Computed values

Crystal & Functional & Remark & Distance to the nearest Rh atom (at the easiest hop's saddle) [Å] & Height above the clean surface's outermost atom (at the easiest hop's saddle) [Å] & Bader charge (at the easiest hop's saddle) [e] & Magnitude of its Hirshfeld spin moment (at the easiest hop's saddle) [μB] \\
\hline
N adatom on Rh(100) & r²SCAN+rVV10 & the program warned about an electronic state & 1.79 & 1.24 & -0.63 & 0.00 \\